{"compound": "ZnSnSe3", "space_group": "R-3", "method": "DFT (PBEsol)", "remark": "doubtful: the gap is so narrow that the bands may be inverted", "effective mass of electrons [m_e]": 0.06}
{"compound": "PbCdS2", "space_group": "I-42d", "system": "on the lattice of PbZnS2", "method": "r2SCAN meta-GGA", "effective mass of electrons [m_e]": 0.43}
{"compound": "gallium niobate (GaNbO4)", "space_group": "Cmmm", "method": "TASK", "effective mass of electrons [m_e]": 0.72}
{"compound": "K2ZrTiO6", "space_group": "Cm", "system": "-0.8% uniaxial strain along [100]", "method": "DFT (PBEsol)", "effective mass of electrons [m_e]": 1.41}
{"compound": "SbNSe", "space_group": "P21/c", "system": "+1% biaxial strain in the (001) plane", "method": "r2SCAN+D3(BJ)", "effective mass of electrons [m_e]": 0.73}
{"compound": "open-framework silicon (Si24)", "system": "+1.6% uniaxial strain along [001]", "method": "DFT-LDA", "remark": "doubtful: the result may have an error that comes from the set-up or the analysis", "effective mass of electrons [m_e]": 0.28, "lab value": "unstrained Si (phase not stated): electron mass = 0.19 m_e (smallest effective mass)"}
{"compound": "Hf3ZrS8", "space_group": "R-3m", "system": "+3.6% uniaxial strain along [1-100], other dimensions held", "method": "HSE06+D3", "effective mass of electrons [m_e]": 0.52}
{"compound": "Cd3Zn3Se5Te", "space_group": "P3m1", "system": "+1.6% biaxial strain in the (0001) plane, other dimensions held", "method": "r2SCAN meta-GGA", "effective mass of electrons [m_e]": 0.10}
{"compound": "GeSSe", "space_group": "Ima2", "method": "PBEsol+D3", "effective mass of electrons [m_e]": 0.44}
{"compound": "C10F8", "space_group": "P21/c", "system": "+2.4% uniaxial strain along [010], other dimensions held", "method": "rVV10", "remark": "doubtful", "effective mass of electrons [m_e]": 8.04}
{"compound": "SrZnF4", "space_group": "Cmcm", "method": "SOGGA", "effective mass of electrons [m_e]": 0.51}
{"compound": "davemaoite (calcium metasilicate)", "space_group": "Pm-3m", "system": "at 3 GPa", "method": "r2SCAN meta-GGA", "effective mass of electrons [m_e]": 0.39}
{"compound": "RbPbIBr2", "space_group": "Cmc21", "method": "optPBE-vdW", "effective mass of electrons [m_e]": 0.49}
{"compound": "lithium hexafluoroplumbate (Li2PbF6)", "space_group": "R3", "method": "r2SCAN meta-GGA", "effective mass of electrons [m_e]": 1.10}
{"compound": "BaSrPt2O6", "space_group": "P3m1", "method": "rev-vdW-DF2", "effective mass of electrons [m_e]": 2.61}
{"compound": "GaAl4SbAs4", "space_group": "Imm2", "method": "r2SCAN+D3(BJ)", "effective mass of electrons [m_e]": 0.34}